DFT results

F on C's site in C (Fd-3m) (charge 0, spin 3/2, about C3v symmetry, nucleus: C with 4 C at 1.54 to 1.55 Å, 2.52 Å from the atom with the most spin, mean of 3 alike) was studied in DD-PBE0 on HSE06 geometries (remark: a state with opposed spins is lower; not HSE06's ground state), where its ¹³C Fermi contact term a equals 7.48 MHz, its b(¹³C) (where A∥ = a + 2b) equals -0.48 MHz and its Voronoi spin population of the atom equals 0.021 electrons.
Within PBEsol on HSE06 geometries, the vacancy–oxygen complex (V<sub>Si</sub>–O<sub>C</sub>) in zinc-blende carborundum (3C polytype, charge -1, spin 1/2, about Cs symmetry, nucleus: C with 4 Si at 1.88 to 1.91 Å, 2.94 Å from the atom with the most spin, mean of 2 alike) (remark: not a gapped ground state in this method) is found to have a ¹³C Fermi contact term a of 13.6 MHz, a b(¹³C) (where A∥ = a + 2b) of 3.98 MHz and a Voronoi spin population of the atom of 0.037 electrons.
Al on Si's site next to interstitial C in diamond cubic Si (Fd-3m) (charge 0, spin 1/2, about C2v symmetry, nucleus: C with 2 Si at 1.82 Å and 1 Al at 1.88 Å, part of the defect and with the most spin) was studied in DD-PBE0 on HSE06 geometries, where its ¹³C Fermi contact term a equals 43.2 MHz, its b(¹³C) (where A∥ = a + 2b) equals 45.2 MHz and its Voronoi spin population of the atom equals 0.521 electrons.